DFT results

MACE-MPA-0+D3(BJ) (machine-learned potential) gives GeBiTe3 [R-3, No. 148] a Voigt–Reuss–Hill shear modulus of 16.87 GPa, an E_Hill of 43.25 GPa, a C11 of 60.98 GPa, a C12 of 18.17 GPa, a C13 of 21.96 GPa and a C33 of 51.37 GPa. MACE-MPA-0 (machine-learned potential) gives antiperovskite Ni3GaC a Voigt–Reuss–Hill shear modulus of 52.23 GPa, an E_Hill of 142.0 GPa, a C11 of 289.8 GPa, a C12 of 106.7 GPa, a C44 of 35.21 GPa and a Poisson's ratio (Voigt–Reuss–Hill average) of 0.359. DFT (PBEsol) gives MgCd3Se3Te [P3m1, No. 156] a Voigt–Reuss–Hill shear modulus of 14.16 GPa, an E_Hill of 38.64 GPa, a C11 of 67.82 GPa, a C12 of 40.07 GPa and a C13 of 34.18 GPa. MACE-MPA-0+D3(BJ) (machine-learned potential) gives RbAlAsH [P63mc] a Voigt–Reuss–Hill shear modulus of 21.22 GPa, an E_Hill of 53.76 GPa, a C11 of 74.72 GPa, a C12 of 36.28 GPa, a C13 of 19.52 GPa and a C33 of 55.06 GPa. SevenNet-l3i5 (machine-learned potential) predicts that ordered In0.5Al0.5Ag3 [P4/mmm, No. 123] has a Voigt–Reuss–Hill shear modulus of 11.54 GPa, an E_Hill of 33.17 GPa, a C11 of 103.8 GPa, a C12 of 81.81 GPa, a C13 of 82.13 GPa and a C33 of 100.8 GPa. MACE-MPA-0 (machine-learned potential) gives intermetallic Mn3Co4Ga [I4/mmm, No. 139] a Voigt–Reuss–Hill shear modulus of 100.8 GPa, an E_Hill of 255.2 GPa, a largest normal-mode wavenumber at the simulation cell's Brillouin-zone center of 290.1 1/cm, an E − E(P4/mmm ordering) of 14.43 meV per atom, a Poisson's ratio (Voigt–Reuss–Hill average) of 0.266 and a vL (polycrystal) of 6.226 km/s. SevenNet-l3i5 (machine-learned potential) predicts that intermetallic Ru3PtNiAl5 [P4mm, No. 99] has a Voigt–Reuss–Hill shear modulus of 46.37 GPa, an E_Hill of 128.2 GPa, a C11 of 272.6 GPa, a C12 of 145.5 GPa, a C13 of 141.6 GPa and a C33 of 240.9 GPa. DFT-LDA gives CoTeBr [P3m1] a Voigt–Reuss–Hill shear modulus of 17.18 GPa, an E_Hill of 44.44 GPa, a C11 of 122.9 GPa, a C12 of 42.93 GPa and a C13 of 17.86 GPa. DFT (PBEsol) gives potassium bismuth fluoride (KBiF6) [R-3, No. 148] a Voigt–Reuss–Hill shear modulus of 6.55 GPa, an E_Hill of 16.89 GPa, a C11 of 24.98 GPa, a C12 of 11.26 GPa and a C13 of 5.86 GPa. DFT (PBEsol) gives silver zinc sulfide (Ag2ZnS2) [P21/c, No. 14] a Voigt–Reuss–Hill shear modulus of 9.23 GPa, an E_Hill of 26.62 GPa, a Poisson's ratio (Voigt–Reuss–Hill average) of 0.442, a vL (polycrystal) of 3.770 km/s and a polycrystalline transverse sound velocity of 1.218 km/s. PET-OMat-S+D3(BJ) (machine-learned potential) gives Sb2S2Se [R-3m, No. 166] a Voigt–Reuss–Hill shear modulus of 18.55 GPa, an E_Hill of 48.26 GPa, a C11 of 83.08 GPa, a C12 of 33.96 GPa, a C13 of 26.39 GPa and a C33 of 44.99 GPa. EAM (force field) predicts that intermetallic Ta7Mo [R-3m, No. 166] has a Voigt–Reuss–Hill shear modulus of 73.44 GPa, an E_Hill of 196.3 GPa, a C11 of 306.8 GPa, a C12 of 152.8 GPa, a C13 of 140.3 GPa and a C33 of 317.6 GPa.